Computed values

trirutile-type magnesium bismuthate; r2SCAN+rVV10; energy of formation -1.45 eV/atom
NdTeSe [P4/nmm]; r2SCAN+rVV10; energy of formation -1.69 eV/atom